Q: What does r2SCAN give for monoclinic Ni$_{4}$SnZn [#12]?
A: The DOS(E$_{F}$) is 0.62 per eV per atom.